Computed values

When Cs4O5V2 (C2/c, monoclinic) is calculated with PBE+U, the magnetic moment is 0.00 μB/atom.
When I2NaTl (P4/mmm, tetragonal) is calculated with HSE06 hybrid DFT, the theoretical band gap is 2.61 eV.
We ran DFT (PBE) on Mg4N4Zr (P-43m, cubic) (remark: without LO-TO splitting) and found that its highest phonon wavenumber at q = 0 (without LO–TO splitting) is 646 cm-1.
We ran DFT (PBE) on ordered Ge0.5Si2.5N4 (Pm, monoclinic) and found that its hole effective mass (harmonic mean over directions) is 1.110 m₀.